Calculated properties

At the DFT-r2SCAN level, Zr migration by the interstitial mechanism in BN [F-43m] (path: the lowest for long-range travel, charge +2) (remark: not checked against measurements) shows a migration energy of 3.73 eV, a migration volume (positive if pressure raises the barrier) of -1.5 Å³, a minimum ∂E$_m$/∂ε$_{biax}$ over orientations, (001) plane, tensile strain positive of -62 meV/%, a biaxial strain sensitivity of the activation energy for migration, (001) plane, tension positive, signed maximum over orientations of 148 meV/%, a lowest (signed) strain coefficient of the migration energy among orientations, under uniaxial tension along [110] of -129 meV/% and a max. dE_m/dε over orientations (uniaxial stress ∥ [110], tensile ε > 0) of 112 meV/%. According to RPBE on r2SCAN geometries, vacancy-mediated migration of Mn in hexagonal tungsten monocarbide [P$\bar{6}$m2] (replacing tungsten, with a tungsten-site vacancy as its partner) (remark: not checked against measurements; activation energies built on it missed their lab check) has a migration energy in the (001) plane of 3.65 eV, an upper bound on the migration barrier for three-dimensional diffusion of 4.03 eV and an E$_{saddle}$,max (solute hops) − E$_{min}$ (solute–vacancy pair) of 2.72 eV. According to DFT-HSE06, Fe diffusing interstitially in 4H-carborundum [P6$_3$mc] (path: the lowest for long-range travel within one plane, charge 0) (remark: not checked against measurements) has a migration energy of 2.04 eV. According to DFT-PBEsol, Ag diffusing interstitially in wurtzite zinc(II) oxide (path: the lowest for long-range travel within one plane, charge +1) (remark: not checked against measurements) has a migration energy of 0.42 eV. At the DFT-HSE06 level, Al migration by the vacancy mechanism in beta-Ga2O3 [C2/m] (path: the lowest for long-range travel along one line, on Ga's site, paired with a vacancy of Ga, charge -3) (remark: depends on the cell's size; not checked against measurements) shows a migration energy of 2.30 eV. At the RPBE level, the Al vacancy on Al/Ta-terminated D022 Al3Ta(112) (ideal cut) (remark: the same calculation in r2SCAN missed its lab check on pure metals' adatoms; its lowest form is Ta vacancy plus Ta on Al's site) shows a migration barrier along [11$\bar{1}$] of 1.91 eV, an effective diffusion barrier along [11$\bar{1}$], formation energy plus migration barrier, stoichiometric crystal at 300 °C of 2.97 eV, an E$_m$ along [11$\bar{1}$] (from the lowest metastable state on the path) of 1.09 eV, a migration barrier perpendicular to [11$\bar{1}$] of 1.68 eV, an activation energy Q for diffusion transverse to [11$\bar{1}$], formation plus migration, at exact stoichiometry and 300 °C of 2.74 eV and a migration energy perpendicular to [11$\bar{1}$] referenced to the lowest metastable state on the path of 0.86 eV. According to PBEsol on r2SCAN geometries, Ag migration by the vacancy mechanism in Cu [Fm-3m] (on Cu's site, paired with a vacancy of Cu) (remark: not checked against measurements) has a migration barrier in all three dimensions of 0.81 eV, an E$_{saddle}$,max (solute hops) − E$_{min}$ (solute–vacancy pair) of 0.68 eV and a binding energy of the solute–vacancy pair (positive values mean binding) of 0.14 eV. According to DFT-HSE06, Br diffusing interstitially in monoclinic hafnium dioxide [P2$_1$/c] (path: the lowest for long-range travel within one plane, charge +1) (remark: not checked against measurements) has a migration energy of 1.67 eV. According to DFT-PBEsol, diffusion of the Ni vacancy along the Σ9 (221)[1-10] symmetric tilt grain boundary in CsCl-type NiAl (remark: not checked against measurements) has a migration barrier along [1$\bar{1}$0] of 1.71 eV, a migration barrier along [11$\bar{4}$] of 1.95 eV, a lowest-direction migration energy relative to bulk of -0.93 eV and a migration barrier in the easiest direction minus the bulk's, plus the segregation energy of -1.05 eV. According to RPBE, Mg migration by the vacancy mechanism in W [Im-3m] (path: the lowest for long-range travel, on W's site, paired with a vacancy of W) has a migration energy of 1.71 eV. According to DFT-r2SCAN, In diffusing interstitially in sinoite (disilicon dinitride oxide) (path: the lowest for long-range travel along one line, charge +1) (remark: not checked against measurements) has a migration energy of 0.82 eV, a migration volume (positive if pressure raises the barrier) of 2.2 Å³, a dE_m/dε for in-plane biaxial strain, (001) plane (ε > 0 in tension) of -52 meV/% and a change in migration barrier per unit tensile strain, uniaxial stress along [100] of 11 meV/%. At the RPBE level, diffusion of the Si vacancy along the Σ3 (111)[1-10] symmetric tilt grain boundary in fluorite NiSi2 (remark: not checked against measurements) shows a migration barrier along [1$\bar{1}$0] of 1.04 eV, a migration barrier along [11$\bar{2}$] of 1.04 eV, a lowest-direction migration energy relative to bulk of -0.16 eV and a migration barrier in the easiest direction minus the bulk's, plus the segregation energy of 0.46 eV.